Compound & Space group & System & Theory & Remark & Result \\
\hline
the aqueous cleavage of the W-O bond of WO2(OH)-OWO2OH (a cluster model of WO3) by water & - & 6 further explicit waters, in pure water, hydrolysis & ωB97M-V/SMD//B3LYP-D4 & this method missed its lab check; the metal has fewer neighbors than in many solids, so may react far more easily than its film; the metal may hold too few waters; ωB97M-V's barriers on metals are below measured ones; forms with a further bridge, which can be much lower, were left out & ΔG‡ at 25 °C (maximum rise in G from the reactants or any prior minimum) 52.0 kJ/mol; log10 of the per-bond transition state theory rate in s⁻¹ at 25 °C in pure H2O 3.7 \\
hydroxylated α-Al$_2$O$_3$(0001) slab carrying 15.3 bridging OH groups per square nanometre & - & reaction O-H* + O-AlH2(NEtMe2)* → (O)2AlH(NEtMe2)* + H2 (later ligand exchange; following O-H* + AlH3(NEtMe2) → O-AlH2(NEtMe2)* + H2; the grafted Al is bonded to one O and one OH of the surface), 1.37 nm² surface cell & transition-state theory on RPBE//r2SCAN+rVV10 & r2SCAN+rVV10 missed its lab check on barriers & lg(k/s⁻¹) for passage through the transition state at 100 °C 5.2; lg(k/s⁻¹) for passage through the transition state at 200 °C 6.8; lg(k/s⁻¹) for passage through the transition state at 300 °C 7.9; lg(k/s⁻¹) for passage through the transition state at 400 °C 8.7 \\
amorphous indium gallium zinc oxide with an atomic ratio of In:Ga:Zn = 1:3:2 & - & O atom (bonded to 2 Ga and 2 Zn; 2.84 Å from the defect) at an O vacancy holding two H (charge 0; as two H on metals; the missing O was bonded to 2 Ga and 2 Zn; nearest metals Zn at 1.9 Å, Ga at 2.0 Å, Ga at 2.1 Å, Zn at 2.4 Å and Zn at 3.4 Å) & r2SCAN meta-GGA & such values missed their lab check; a learned potential made the glass; the sign means little, as η is near 1 & ¹⁷O quadrupolar coupling constant C_Q -2.29 MHz; asymmetry parameter of the nuclear quadrupole interaction 0.96 \\
bare Cu(100) & - & C atom (bonded to H, 2 C and Ru, and to Cu of the surface) of intact adsorbed Ru(EtCp)2, coverage 0.99 per nm² & r2SCAN on r2SCAN+rVV10 geometries & partly dissociated, with a bond stretched by over 18% & ground-state q$_{Bader}$(C) -0.17 e; QTAIM charge of C in the presence of the core hole, including the hole's charge -1.16 e; adsorbate Bader electron gain in the core-hole state (overstates charge transfer) 0.85 \\
hexagonal La2O3 & P-3m1 & interstitial H next to interstitial O, charge +1, at a 6-fold site of O, C1 symmetry, local vibrational mode: the highest of 4, mainly a stretch of O-H & r2SCAN meta-GGA & - & change in harmonic wavenumber upon deuteration at the defect's H site -953.6 cm-1; H/D wavenumber ratio in the harmonic approximation on deuteration of the defect 1.372; change in harmonic vibrational frequency on ¹⁸O labelling of one ¹⁶O lying 0.97 Å from the H of the defect -12.2 cm-1 \\
gas-phase dissociative electron attachment e⁻ + La(NHMe)3 → La(NHMe)2⁻ + NHMe & - & - & PBE0-D3(BJ)//ωB97X-D3(BJ) & not checked against measurements & thermodynamic threshold (T = 0 K) 2.94 eV \\
2H-MoTe2 (P63/mmc) with I on 1% of the Te sites (2.6×10²⁰ cm⁻³) & - & bulk layered crystal, periodic array of neutral dopants, at the undoped r2SCAN+rVV10 lattice, site symmetry 3m & r2SCAN+rVV10 & not checked against measurements & ⟨d$_{NN}$⟩ around I 2.755 angstrom; I displacement from the substitutional site 0.05 angstrom; mean NN distance d$_{NN}$ of the replaced atom (undoped host) 2.722 angstrom \\
Si0.5Ge0.5(100)-(2×1), with one F on each dimer atom & - & etch step (*Ge)GeF3 → *GeF + GeF2(g) (GeF2 leaving; once the site has reacted with 2 F2), 1.22 nm² cell & rev-vdW-DF2//r2SCAN+rVV10 & r2SCAN+rVV10 missed its lab check on barriers; one random arrangement of the alloy; other bonds change too & forward activation energy 0.88 eV; E$_{TS}$ − E$_{intermediate}$ for the reverse step 0.85 eV; overall energy barrier, desorption included (largest energy rise from any state to any later state) 0.99 eV \\
amorphous Si$_2$N$_2$O with 1.7 × 10¹⁴ NH$_2$/cm², 3.4 × 10¹⁴ OH/cm² and 3.4 × 10¹⁴ NH/cm² & - & etch step (*NH)(*O)Si(OH)2 + H2O(g) → (*O)Si(OH)3 + *NH2 (H2O breaking the Si-N back bond; once the site has reacted with 1 H2O), scission of the 1.71 Å bond at the Si with starting bonds Si-O 1.62, 1.63, 1.66 Å and Si-N 1.71 Å, in-plane cell area 1.18 nm² & r2SCAN+rVV10 & this method missed its lab check on barriers; its edge-sharing tetrahedra may be unusually reactive; one patch of a glass that a learned potential made; one site of one small amorphous model; the surface is metastable, as it has a lower form & E$_a$ (from the adsorbed state) 2.10 eV; barrier height relative to the separated reactants 1.34 eV; reverse barrier 0.53 eV \\
CuAu-I ordered InGaAs$_2$ & - & complex formed by As-site Te and a missing Ga atom, In and Ga in alternate (001) planes (the real alloy is mostly random), charge -2, atom: As with 1 Ga at 2.43 Å and 2 In at 2.60 Å, 2.2 Å from the defect & PBEsol ΔSCF on r2SCAN geometries & such values missed their lab check; one k-point can split like atoms by about 0.3 eV & ΔE$_B$(As 3d) relative to the perfect crystal -0.88 eV \\
NbSi$_2$ & #180 & complex formed by an interstitial H atom and a missing Nb atom & RPBE & not checked against measurements & formation energy relative to the most stable H site in the extreme Nb-rich limit, where a native defect has zero formation energy 3.87 eV; formation energy relative to the most stable H site in the extreme Si-rich limit, where a native defect has zero formation energy 0.00 eV; relative formation energy of H (most stable site = 0) at chemical potentials midway between the two limits 1.77 eV \\
the reaction Co(CO)3(NO)* → Co(CO)2(NO)* + CO* on Al/Co-terminated CoAl(110) precovered with 4.4 CH3 per nm² & - & 0.91 nm² cell & harmonic transition-state theory on r2SCAN+rVV10//rev-vdW-DF2 & the same calculation in rev-vdW-DF2 missed its lab check on clean surfaces' barriers; the layer rearranges into a higher form than its reference, and a lower one may exist; the saddle has no imaginary mode on a rigid slab; the slab's lower magnetic state isn't used; may be too fast, as any rise to the separated fragments isn't counted; further bonds break past the saddle & log10(k$_1$/s⁻¹), forward step, T = 200 °C 12.4; log10(k$_1$/s⁻¹), forward step, T = 300 °C 12.4; log10(k$_1$/s⁻¹), forward step, T = 400 °C 12.4 \\
GaSb & - & antisite Sb on the Ga sublattice, charge-state-specific ground-state geometry & r2SCAN meta-GGA & not checked against measurements & (2+/+) charge transition level above the VBM 0.11 eV; pressure coefficient of the (+2/+1) transition level relative to the valence band maximum 5 meV/GPa; d(E$_C$ − E$_T$)/dp, +2/+1 level 136 meV/GPa \\
organosilicate glass (SiCOH) with CH2 as a quarter of its bridges (modelled as Si32C16O48H32) & - & reaction Si-C + HBr → Si-Br + H-C of one molecule with one Si-C bond, at one 1.85 Å bond picked as typical, with the attacked Si bonded to 2 O and 2 C, and the leaving C to 2 H and 2 Si at angles of 110°, 110° and 111° to the bond, at the transition state & r2SCAN+rVV10 & the glass is a bond-switching model & net atomic charge on the attacked Si (Bader) 2.92 e; AIM charge on the departing carbon atom -0.88 e; Bader effective charge of the Br atom originating from the molecule -0.66 e; partial charge (Bader) on the transferred H -0.08 e \\
fluorinated monoclinic HfO2(001), with 7.6 bridging F per nm² & - & C atom (bonded to 3 H and C; one of 2 alike) of intact adsorbed iPrOH, coverage 0.95 per nm² & r2SCAN on r2SCAN+rVV10 geometries & one of several forms of this termination; the surface is metastable, as it has a lower form & ground-state q$_{Bader}$(C) 0.09 e; QTAIM charge of C in the presence of the core hole, including the hole's charge -1.08 e; adsorbate Bader electron gain in the core-hole state (overstates charge transfer) 0.08; spread of the C 1s initial-state shifts across like atoms (highest minus lowest) 0.26 eV \\
Si$_3$H$_8$* → SiH$_3$SiHSiH$_3$* + H* over Si-terminated NiSi$_2$(111) in the presence of 5.2 CH$_2$CHCH$_2$ per nm² & - & 1.15 nm² surface supercell & r2SCAN+rVV10//rev-vdW-DF2 & not checked against measurements; the surface itself rearranges; the layer has a lower arrangement that the search missed; the search may have missed a lower arrangement of the layer & reaction energy with each species adsorbed separately 0.06 eV \\